First-principles data

With r²SCAN+rVV10, we obtain for Hf0.5Zr0.5O2:Be (Pca2₁, 3.12% cation-site substitution, 1.56% of O sites vacant for charge balance) ((001) film, in-plane biaxial strain -2%, a single quasi-random Zr16Hf15BeO63 configuration) a mean Born effective charge on Be atoms of 2.02 e, a mean Born effective charge on Hf atoms of 5.23 e, a mean Born effective charge on Zr atoms of 5.31 e and a mean Born effective charge on O atoms of -2.62 e.
With r²SCAN+rVV10, we obtain for wz-BeO with a cation-site Zn concentration of 33.3% (stress-free, Be32Zn16O48 SQS supercell, one configuration) a mean Born effective charge of beryllium at right angles to the c axis of 1.88 e, an average Born effective charge of Be along the c axis of 1.93 e, a mean Born effective charge of zinc at right angles to the c axis of 1.94 e, an average Born effective charge of Zn along the c axis of 2.05 e, a mean Born effective charge of oxygen at right angles to the c axis of -1.90 e and an average Born effective charge of O along the c axis of -1.97 e.
With r²SCAN+rVV10, we obtain for HfO2 with the monoclinic P21/c structure, Be acceptors on 3.12% of the cation sublattice, O-site vacancies (1.56%) providing charge compensation (in-plane cell vectors of the polar phase's (001) plane scaled by -2% biaxial strain, own orientation of lowest energy, one special quasi-random Hf31BeO63 cell) a mean Born effective charge on Be atoms of 2.03 e, a mean Born effective charge on Hf atoms of 5.12 e and a mean Born effective charge on O atoms of -2.55 e.